{"compound": "interstitial F in the subsurface of Si-terminated ZrSi2(021)", "system": "axes c < a < b, the most weakly bound atom of an adsorbed layer of 9.8 F atoms/nm² (6 per cell), with the others left on the surface, most stable site up to 2.58 Å deep", "method": "BEEF-vdW on rescaled rev-vdW-DF2 geometries", "remark": "the same calculation in rev-vdW-DF2 missed its lab check on pure metals; metastable, as a structure with a displaced host atom lies lower", "E_rel with respect to F_ads [eV]": 2.89}
{"compound": "SiH3CH3 adsorbed on Si-terminated C54-TiSi2(111) precovered with 3.9 (Cp) per nm²", "system": "supercell area of 1.82 nm²", "method": "rev-vdW-DF2", "remark": "the layer has a lower arrangement that the search missed", "adsorbate net charge from Bader charge analysis [e]": 0.00, "work-function difference between the surface with and without the adsorbate [eV]": -0.05, "highest-frequency harmonic mode of the adsorbate [1/cm]": 3030}
{"compound": "Zn2SnO4 (P4122), with 6.25% of Zn replaced by Si (1.5 × 10^21 cm^-3)", "system": "neutral impurity under periodic boundary conditions, site surrounded by 4 O, site-symmetry group 2, cell held at the undoped r2SCAN lattice, without spin-orbit coupling", "method": "TASK on r²SCAN geometries", "remark": "not checked against measurements; another form is close in energy, and other methods may prefer it", "height of the Fermi level above the conduction band bottom for rigid-band doping of the pure crystal to the same free-electron density [eV]": 1.801, "rigid-band density of states at the Fermi level of the undoped host at the same electron concentration [per eV per cm³]": 3.8e+21}
{"compound": "reaction Co(tmeda)Cl2* → Co(tmeda)Cl* + Cl* on Si-terminated CoSi2(111) precovered with 6.1 I per nm²", "system": "1.49 nm² cell, tmeda: tetramethylethylenediamine", "method": "rev-vdW-DF2", "remark": "this method missed its lab check on clean surfaces' barriers; an adsorbed state may be short-lived; the layer rearranges into a higher form than its reference, and a lower one may exist; the search may have missed a lower arrangement of the layer; no saddle, and the path may rise further", "proposed-path barrier height above the adsorbed initial state [eV]": 0.60}
{"compound": "reaction Rh(C2H4)2(acac)* → Rh(CH3C(O)CHC(CH2)O)(C2H4)2* + H* on Rh(111) precovered with 5.7 NH per nm²", "system": "1.57 nm² cell, acac: acetylacetonate", "method": "r²SCAN+rVV10//rev-vdW-DF2", "remark": "the same calculation in rev-vdW-DF2 missed its lab check on clean surfaces' barriers; the barrier may be far too high, as the path may not begin at the reactant's lowest pose; the slab's lower magnetic state isn't used", "forward barrier Ea,fwd, referenced to the adsorbed reactant [eV]": 0.68}
{"compound": "bare MgO(100)", "system": "O atom (bonded to C; O-C 1.14 Å; one of 2 alike) of intact adsorbed Mo(CO)6, coverage 0.71 per nm²", "method": "PBEsol ΔSCF on r²SCAN+rVV10 geometries", "remark": "its lab check passed, but had no case like this; a bond of the surface opens", "binding energy Eb of the oxygen 1s level with respect to the vacuum level of the surface without adsorbates (calibrated to one measured line) [eV]": 537.96, "O 1s relative binding energy (substrate line set to zero) [eV]": 3.92}
{"compound": "Al8Mo3", "space_group": "No. 12", "system": "V_Al–N_i complex, Al vacancy on Wyckoff 4i, NN Al at 2.68 Å, β = 101°", "method": "RPBE + defect scattering theory", "remark": "not checked against measurements; only the initial slope, as a whole at.% may add far less; may not be converged with the cell's size", "orientationally averaged specific residual resistivity (dilute limit) [μΩ cm per at.%]": 4370}
{"compound": "Si vacancy with added 4 H near the interface of HfO2/SiO2 on Si0.75Ge0.25(001) strained to Si", "system": "3.1 Å into the Si0.75Ge0.25 from interface 1, its upper (001) face against SiO2", "method": "DFT-HSE06", "remark": "one site in one model; the defect moves or rebonds away from this site; not checked against measurements", "binding energy (positive if bound) relative to 4 separate atoms of interstitial H 6.6 Å into the Si0.75Ge0.25 (Fermi level at mid-gap of Si0.75Ge0.25) [eV]": 9.25, "binding energy (positive if bound) relative to 4 separate atoms of interstitial H 6.6 Å into the Si0.75Ge0.25 (Fermi level at the CBM of Si0.75Ge0.25) [eV]": 6.85}